{"formula": "Cu4TiP2As2", "sg": "P4/mmm", "case": "As_Ti^{0}, periodic cell with 36 atoms", "xc": "GGA-PBEsol", "electronic DOS in a window of about ±0.4 eV centered on the Fermi energy [states/eV per atom]": 0.513}
{"formula": "SnSiGe2", "sg": "R3m", "xc": "GGA-PBEsol", "electronic DOS in a window of about ±0.4 eV centered on the Fermi energy [states/eV per atom]": 0.069}
{"formula": "MnFeNi6", "sg": "Fm-3m", "xc": "GGA-PBEsol", "electronic DOS in a window of about ±0.4 eV centered on the Fermi energy [states/eV per atom]": 0.882, "near-EF spin polarization [%]": -21.14, "largest local spin magnetic moment μ_spin [Bohr magnetons]": 3.135}
{"formula": "Ag3Cd3Sn2", "sg": "Pmm2", "xc": "GGA-PBEsol", "electronic DOS in a window of about ±0.4 eV centered on the Fermi energy [states/eV per atom]": 0.325, "Hill shear modulus [GPa]": 11.95, "Young's modulus (Voigt–Reuss–Hill average) [GPa]": 33.84}
{"formula": "LaIrSi3", "sg": "I4mm", "case": "V_Si^{0} (5-fold site), periodic cell with 45 atoms", "xc": "optB88-vdW", "electronic DOS in a window of about ±0.4 eV centered on the Fermi energy [states/eV per atom]": 0.331}
{"formula": "RuIrCu6Al8", "sg": "Cmmm", "xc": "revPBE", "electronic DOS in a window of about ±0.4 eV centered on the Fermi energy [states/eV per atom]": 0.293}
{"formula": "Hf2SeTe3", "sg": "P3m1", "case": "Bi_Te (site 3 of 3), sublattice concentration 1/12", "xc": "r2SCAN+rVV10", "electronic DOS in a window of about ±0.4 eV centered on the Fermi energy [states/eV per atom]": 0.363}
{"formula": "YSc5N6", "sg": "P-3m1", "case": "Al_Sc (site 3 of 3), sublattice concentration 1/15", "xc": "GGA-PBEsol", "electronic DOS in a window of about ±0.4 eV centered on the Fermi energy [states/eV per atom]": 0.038}
{"formula": "rock-salt HfN", "sg": "Fm-3m", "case": "neutral H interstitial, 32-atom cell", "xc": "TPSS", "electronic DOS in a window of about ±0.4 eV centered on the Fermi energy [states/eV per atom]": 0.277}
{"formula": "heptascandium decachloride", "sg": "C2/m", "case": "P_Cl (site 2 of 5), sublattice concentration 1/20", "xc": "GGA-PBEsol", "electronic DOS in a window of about ±0.4 eV centered on the Fermi energy [states/eV per atom]": 0.593}
{"formula": "Si4Ge3Sn", "sg": "P3m1", "xc": "GFN1-xTB (tight binding)", "electronic DOS in a window of about ±0.4 eV centered on the Fermi energy [states/eV per atom]": 0.137}
{"formula": "RuPt", "sg": "C2/m", "xc": "GGA-PBE", "electronic DOS in a window of about ±0.4 eV centered on the Fermi energy [states/eV per atom]": 1.296}
{"formula": "Zr2CrB2", "sg": "P4/mbm", "xc": "r2SCAN meta-GGA", "remark": "not the ground state", "electronic DOS in a window of about ±0.4 eV centered on the Fermi energy [states/eV per atom]": 0.577, "near-EF spin polarization [%]": -57.16, "largest local spin magnetic moment μ_spin [Bohr magnetons]": 1.941}
{"formula": "NbWS2Te2", "sg": "P-6m2", "case": "Ga_W, sublattice concentration 1/4", "xc": "rev-vdW-DF2", "electronic DOS in a window of about ±0.4 eV centered on the Fermi energy [states/eV per atom]": 0.469}
{"formula": "cobalt disilicide", "sg": "I4/mmm", "case": "Sn_Si, -1.2% biaxial strain in the (001) plane, 1/16 doping", "xc": "SCAN", "electronic DOS in a window of about ±0.4 eV centered on the Fermi energy [states/eV per atom]": 0.342}
{"formula": "Hf2CN", "sg": "R-3m", "xc": "LAK", "electronic DOS in a window of about ±0.4 eV centered on the Fermi energy [states/eV per atom]": 0.210}
{"formula": "Ru3IrNi2Al6", "sg": "P4mm", "case": "Zn_Ni (site 2 of 2), sublattice concentration 1/4", "xc": "GGA-PBE", "remark": "doubtful: the average over energy may be far from the value at the Fermi level itself, and can even change the other way", "electronic DOS in a window of about ±0.4 eV centered on the Fermi energy [states/eV per atom]": 0.353}
{"formula": "Ga3PAsSb", "sg": "P3m1", "case": "V_Sb^{0}, periodic cell with 24 atoms", "xc": "GGA-PBEsol", "electronic DOS in a window of about ±0.4 eV centered on the Fermi energy [states/eV per atom]": 0.122}
{"formula": "NiAs-type nickel bismuthide", "sg": "P63/mmc", "xc": "GGA-PBE", "electronic DOS in a window of about ±0.4 eV centered on the Fermi energy [states/eV per atom]": 0.609}
{"formula": "ScNbH2", "sg": "Pmmm", "case": "H_i^{0}, periodic cell with 32 atoms", "xc": "WC", "electronic DOS in a window of about ±0.4 eV centered on the Fermi energy [states/eV per atom]": 0.446}
{"formula": "TiSi", "sg": "Cmmm", "xc": "GGA-PBEsol", "electronic DOS in a window of about ±0.4 eV centered on the Fermi energy [states/eV per atom]": 0.595}
{"formula": "C15 YRh2", "xc": "r2SCAN+SOC", "electronic DOS in a window of about ±0.4 eV centered on the Fermi energy [states/eV per atom]": 0.665}
{"formula": "SnSi4C3Ge2", "sg": "P3m1", "case": "neutral Ge vacancy (4-fold site), 30-atom cell", "xc": "WC", "electronic DOS in a window of about ±0.4 eV centered on the Fermi energy [states/eV per atom]": 0.158}
{"formula": "V3Al3Bi2Sb", "sg": "C2", "xc": "GGA-PBE", "electronic DOS in a window of about ±0.4 eV centered on the Fermi energy [states/eV per atom]": 0.617, "near-EF spin polarization [%]": 11.19, "largest local spin magnetic moment μ_spin [Bohr magnetons]": 0.681, "ΔH_mix relative to VAlBi (P3112) and VAlSb (P3112) [meV/atom]": 6.788}
{"formula": "Mo4Al2CN", "sg": "P-3m1", "case": "Zn_Al, 25% Zn-doped", "xc": "PW91", "electronic DOS in a window of about ±0.4 eV centered on the Fermi energy [states/eV per atom]": 0.706}
{"formula": "TiMo7N8", "sg": "P3m1", "case": "H_i^{0}, periodic cell with 32 atoms", "xc": "r2SCAN+D3(BJ)-ATM", "electronic DOS in a window of about ±0.4 eV centered on the Fermi energy [states/eV per atom]": 0.404}
{"formula": "Zr3Ag", "sg": "Pm-3m", "xc": "r2SCAN meta-GGA", "electronic DOS in a window of about ±0.4 eV centered on the Fermi energy [states/eV per atom]": 1.217}
{"formula": "SrPd2Ge2", "sg": "I4/mmm", "case": "As_Ge, 10% As-doped", "xc": "GGA-PBEsol", "electronic DOS in a window of about ±0.4 eV centered on the Fermi energy [states/eV per atom]": 0.536}
{"formula": "TaSe2", "case": "sheet", "xc": "r2SCAN meta-GGA", "electronic DOS in a window of about ±0.4 eV centered on the Fermi energy [states/eV per atom]": 0.483}
{"formula": "rock-salt yttrium bismuthide", "xc": "r2SCAN meta-GGA", "electronic DOS in a window of about ±0.4 eV centered on the Fermi energy [states/eV per atom]": 0.110, "Hill shear modulus [GPa]": 36.28, "Young's modulus (Voigt–Reuss–Hill average) [GPa]": 90.24, "single-crystal elastic constant C11 [GPa]": 139.0, "single-crystal elastic constant C12 [GPa]": 18.51, "single-crystal elastic constant C44 [GPa]": 25.50}
{"formula": "SnPb3Ge4", "sg": "Amm2", "xc": "GGA-PBE", "electronic DOS in a window of about ±0.4 eV centered on the Fermi energy [states/eV per atom]": 0.178, "highest zone-center phonon frequency of the computed cell [1/cm]": 194.9}
{"formula": "CsCl-type TiRu", "case": "V_Ru^{0}, periodic cell with 32 atoms", "xc": "GGA-PBE", "electronic DOS in a window of about ±0.4 eV centered on the Fermi energy [states/eV per atom]": 0.388}